Computed values

formula & symmetry & functional & volume [Å³/atom] \\
\hline
HoYGeI₂ & P3m1, No. 156 & r2SCAN+rVV10 & 32.2 \\
RbMnIBr₂ & P2₁/m, No. 11 & r2SCAN+U+rVV10 & 35.5 \\